DFT results

Compound; Space group; System; Method; net Bader charge on O in the ground state [e]; Δq_Bader(O) relative to the pristine bulk [e]
InGaZnO4; P2/m; Se(O) center, Ga and Zn ordered in rows, charge +2, on the O site with 2 Ga at 1.90 Å and 2 Zn at 1.99 to 2.34 Å, atom: O with 1 Se at 1.84 Å and 2 In at 2.16 to 2.48 Å, 1.8 Å from the defect; DFT-r2SCAN; -1.12; 0.16